DFT results

We ran r2SCAN+rVV10 in VASP on ZrCp(NMe2)3 adsorbed on amorphous SiO2 with 4.1 OH per nm² (coverage 0.69 per nm², intact) (remark: this method missed its lab check; one small patch, and a learned potential made the glass; the surface is metastable, as it has a lower form; at best metastable, as a reacted form is lower in r2SCAN+rVV10) and found that its adsorption energy, defined as E(adsorbate/surface) − E(surface) − E(free adsorbate) is -1.40 eV. We ran r2SCAN+rVV10 on an adsorbed S atom on Si(100)-2×1 with each dimer capped by one OH and one H and all OH groups along one side of the row (coverage of 0.85 nm⁻²) (remark: not checked against measurements; a bond of the surface opens) and found that its adsorption energy, defined as E(adsorbate/surface) − E(surface) − E(free adsorbate) is -4.66 eV.